Task: estimate the DFT-PBEsol result for magnesium scandium tin oxide (MgSc2SnO6) [#164] (remark: doubtful).
Answer: average electronic part of the relative permittivity 4.558 and long-wavelength index of refraction (isotropic average) 2.135

Q: What does DFT-PBEsol give for K2HfH2F4 [#38]?
A: The average electronic part of the relative permittivity is 2.870 and the long-wavelength index of refraction (isotropic average) is 1.694.

Q: What does GAM give for sodium silver zirconium selenide (NaAg3ZrSe4) [#215]?
A: The average electronic part of the relative permittivity is 5.060, the long-wavelength index of refraction (isotropic average) is 2.249 and the birefringence (ne − no) is 0.000.

Q: What does DFT-PBEsol give for antifluorite Li2S [#225]?
A: The average electronic part of the relative permittivity is 3.965, the long-wavelength index of refraction (isotropic average) is 1.991 and the birefringence (ne − no) is 0.000.

Q: What does DFT-PBEsol give for CdHg2C3N6 [#12] (remark: doubtful)?
A: The average electronic part of the relative permittivity is 6.063 and the long-wavelength index of refraction (isotropic average) is 2.462.

Task: estimate the DFT-PBEsol result for ordered Sn0.25Si0.25Ge0.5Se2 [#5].
Answer: average electronic part of the relative permittivity 7.831 and long-wavelength index of refraction (isotropic average) 2.798

Task: estimate the DFT-PBEsol result for SrGa2S4 [I422].
Answer: average electronic part of the relative permittivity 5.528, long-wavelength index of refraction (isotropic average) 2.351 and birefringence (ne − no) 0.270

Task: estimate the DFT-PBEsol result for ordered Na0.5Li0.5AlSe2 [#82].
Answer: average electronic part of the relative permittivity 4.940, long-wavelength index of refraction (isotropic average) 2.223 and birefringence (ne − no) 0.021

Task: estimate the DFT-PBEsol result for ordered Ge0.5Sn0.5O2 [#109] (remark: doubtful).
Answer: average electronic part of the relative permittivity 4.620 and long-wavelength index of refraction (isotropic average) 2.149

Task: estimate the DFT-r2SCAN result for ordered Al1.5Ga0.5SiO5 [#8].
Answer: average electronic part of the relative permittivity 3.072 and long-wavelength index of refraction (isotropic average) 1.753

Task: estimate the r2SCAN+D4 result for ZnAl2SeTe3 [#1].
Answer: average electronic part of the relative permittivity 6.957 and long-wavelength index of refraction (isotropic average) 2.638

Task: estimate the DFT-PBEsol result for NaIn2BiI6 [R3].
Answer: average electronic part of the relative permittivity 5.806 and long-wavelength index of refraction (isotropic average) 2.410

Task: estimate the DFT-PBEsol result for ordered Hf0.25Zr1.75N2O [#44] (remark: doubtful: it relaxed to a cell whose proportions differ from the given one's by over 8%).
Answer: average electronic part of the relative permittivity 5.854 and long-wavelength index of refraction (isotropic average) 2.420

Task: estimate the DFT-PBEsol result for lanthanum lutetium aluminum oxide (LaLu3Al4O12) [#229].
Answer: average electronic part of the relative permittivity 4.751, long-wavelength index of refraction (isotropic average) 2.180 and birefringence (ne − no) 0.000

Task: estimate the DFT-PBEsol result for ordered ScTa0.5Nb0.5O4 [#3].
Answer: average electronic part of the relative permittivity 5.314 and long-wavelength index of refraction (isotropic average) 2.305

Q: What does AK13 give for ordered AlP0.6Sb0.4 [#44]?
A: The average electronic part of the relative permittivity is 7.687 and the long-wavelength index of refraction (isotropic average) is 2.773.